Calculated properties

Q: What does transition-state theory on r²SCAN+rVV10 give for the reaction N-H* + MoCp2H2 → N-MoH2(C5H5)* + CpH (MoCp2H2 = bis(cyclopentadienyl)dihydridomolybdenum) on a-Si3N4 surface bearing 4.3 NH2 groups and 4.3 NH groups per nm² (1.16 nm² supercell, gas pressure 10 Pa) (remark: this method missed its lab check on sticking probabilities; its edge-sharing tetrahedra may be unusually reactive; one patch of a glass that a learned potential made; the slab has a lower form)?
A: The log10(r_net / s⁻¹) per site at 150 °C, competing reactions neglected is -17.6, the log10(r_net / s⁻¹) per site at 250 °C, competing reactions neglected is -14.6, the log10(r_net / s⁻¹) per site at 350 °C, competing reactions neglected is -12.5 and the log10(r_net / s⁻¹) per site at 450 °C, competing reactions neglected is -10.9.

Q: What does transition-state theory on optB88-vdW//r²SCAN+rVV10 give for the reaction O-H* + MoCl5 → O-MoCl4* + HCl at a full inhibitor layer of (tert-butyl)(dimethylamino)dimethylsilane (bound by SiMe2(tBu)(NMe2) + H* → SiC6H15* + C2H7N; 2.1 per nm²), less one molecule per cell, on amorphous SiO2 film surface with an areal OH density of 4.1/nm² (1.45 nm² supercell, gas pressure 10 Pa) (remark: not checked against measurements; one patch of a glass that a learned potential made; the slab has a lower form; with estimated vibrations)?
A: The log10(r_net / s⁻¹) per site at 250 °C, competing reactions neglected is 0.0, the log10(r_net / s⁻¹) per site at 400 °C, competing reactions neglected is -0.2 and the log10(r_net / s⁻¹) per site at 550 °C, competing reactions neglected is -0.3.

Task: estimate the transition-state theory on rev-vdW-DF2//r²SCAN+rVV10 result for the reaction AlMe3 → AlMe2* + Me* (AlMe3 = trimethylaluminium) on amorphous Al2O3 film surface with an areal OH density of 7.2/nm² (1.11 nm² supercell, gas pressure 10 Pa) (remark: this method missed its lab check on sticking probabilities; includes a surface proton's move; one patch of a glass that a learned potential made; other bonds change too; the product can fall back, so it assumes a further step that takes 1 s; the slab has a lower form; with estimated vibrations).
Answer: log10(r_net / s⁻¹) per site at 150 °C, competing reactions neglected 0.7, log10(r_net / s⁻¹) per site at 250 °C, competing reactions neglected 0.0, log10(r_net / s⁻¹) per site at 350 °C, competing reactions neglected -2.3 and log10(r_net / s⁻¹) per site at 450 °C, competing reactions neglected -4.1

Task: estimate the transition-state theory on optB88-vdW//r²SCAN+rVV10 result for the reaction Ru(tmm)(CO)3 → Ru(tmm)(CO)2* + CO* (Ru(tmm)(CO)3 = tricarbonyl(trimethylenemethane)ruthenium) at a full inhibitor layer of butylamine (bound by BuNH2 → C4H10N* + ½ H2; 6.1 per nm²), less one molecule per cell, on bare copper(111) (1.48 nm² supercell, gas pressure 10 Pa) (remark: not checked against measurements; an unconfirmed saddle; the product can fall back, so it assumes a further step that takes 1 s; with estimated vibrations).
Answer: log10(r_net / s⁻¹) per site at 150 °C, competing reactions neglected -42.2, log10(r_net / s⁻¹) per site at 250 °C, competing reactions neglected -36.7 and log10(r_net / s⁻¹) per site at 350 °C, competing reactions neglected -32.9

Task: estimate the transition-state theory on optB88-vdW//r²SCAN+rVV10 result for the reaction SiH2(NEt2)2 → SiH(NEt2)2* + H* (SiH2(NEt2)2 = bis(diethylamino)silane) at a full inhibitor layer of aniline (bound by aniline → C6H6N* + ½ H2; 2.0 per nm²) on bare W(110) (1.48 nm² cell, gas at 10 Pa) (remark: not checked against measurements; assumes that the H is carried off; from a constrained structure, not a true saddle; with estimated vibrations).
Answer: log10(r_net / s⁻¹) per site at 150 °C, competing reactions neglected 4.3, log10(r_net / s⁻¹) per site at 250 °C, competing reactions neglected 4.2 and log10(r_net / s⁻¹) per site at 350 °C, competing reactions neglected 4.2

Q: What does transition-state theory on rev-vdW-DF2//r²SCAN+rVV10 give for the reaction O-H* + MoCl5 → O-MoCl4* + HCl at a full inhibitor layer of ethanol (bound by EtOH + OH* → C2H5O* + H2O; 4.7 per nm²), less one molecule per cell, on amorphous Ta2O5 film surface with an areal OH density of 4.7/nm² (1.27 nm² supercell, gas pressure 10 Pa) (remark: not checked against measurements; a surface atom is drawn up, over an unknown barrier; from a constrained structure, not a true saddle; one patch of a glass that a learned potential made; the slab has a lower form; the top may be a constrained point on the way into the layer; with estimated vibrations)?
A: The log10(r_net / s⁻¹) per site at 250 °C, competing reactions neglected is -1.1, the log10(r_net / s⁻¹) per site at 400 °C, competing reactions neglected is -0.9 and the log10(r_net / s⁻¹) per site at 550 °C, competing reactions neglected is -0.7.

Q: What does transition-state theory on HSE06-D3(BJ)//r²SCAN+rVV10 give for the reaction toluidine → toluidine* (which only swaps a proton with the surface; toluidine = p-toluidine) on amorphous HfO2 with 6.7 OH per nm² (1.19 nm² cell, gas at 10 Pa) (remark: r2SCAN+rVV10 missed its lab check on sticking probabilities; one patch of a glass that a learned potential made; other bonds change too; the product can fall back, so it assumes a further step that takes 1 s; the step only swaps a proton, and leaves the molecule whole)?
A: The log10(r_net / s⁻¹) per site at 150 °C, competing reactions neglected is -0.8, the log10(r_net / s⁻¹) per site at 250 °C, competing reactions neglected is -0.1, the log10(r_net / s⁻¹) per site at 350 °C, competing reactions neglected is -1.8 and the log10(r_net / s⁻¹) per site at 450 °C, competing reactions neglected is -3.5.

Task: estimate the transition-state theory on r²SCAN+rVV10 result for the reaction Ru(EtCp)2 → C14H17Ru* + H* (by C-H scission; Ru(EtCp)2 = bis(ethylcyclopentadienyl)ruthenium) at a full inhibitor layer of methoxytrimethylsilane (bound by SiMe3(OMe) → SiC4H11O* + ½ H2; 2.5 per nm²) on bare Ru(0001) (1.57 nm² cell, gas at 10 Pa) (remark: not checked against measurements; an unconfirmed saddle; assumes that the H is carried off; with estimated vibrations).
Answer: log10(r_net / s⁻¹) per site at 150 °C, competing reactions neglected -6.2, log10(r_net / s⁻¹) per site at 250 °C, competing reactions neglected -5.4 and log10(r_net / s⁻¹) per site at 350 °C, competing reactions neglected -4.7

Task: estimate the transition-state theory on r²SCAN+rVV10 result for the reaction MoOCl4 → MoOCl3* + Cl* on bare iridium(111) (1.02 nm² supercell, gas pressure 10 Pa) (remark: this method missed its lab check on sticking probabilities; a lower, reacted state exists; other bonds change too; the adsorbed molecule has a nearly broken bond; the product can fall back, so it assumes a further step that takes 1 s).
Answer: log10(r_net / s⁻¹) per site at 150 °C, competing reactions neglected 2.9, log10(r_net / s⁻¹) per site at 250 °C, competing reactions neglected 2.4, log10(r_net / s⁻¹) per site at 350 °C, competing reactions neglected 2.1 and log10(r_net / s⁻¹) per site at 450 °C, competing reactions neglected 1.9

Q: What does transition-state theory on optB88-vdW//r²SCAN+rVV10 give for the reaction Mo(CO)6 → Mo(CO)5* + CO* at a full inhibitor layer of 1,2,4-triazole (bound by triazole → C2H3N3*; 2.6 per nm²) on bare molybdenum(110) (1.54 nm² supercell, gas pressure 10 Pa) (remark: not checked against measurements; from a constrained structure, not a true saddle; other bonds change too; the inhibitors move aside, over an unknown barrier; the top may be a constrained point on the way into the layer; with estimated vibrations)?
A: The log10(r_net / s⁻¹) per site at 150 °C, competing reactions neglected is 2.9, the log10(r_net / s⁻¹) per site at 250 °C, competing reactions neglected is 1.2 and the log10(r_net / s⁻¹) per site at 350 °C, competing reactions neglected is -1.3.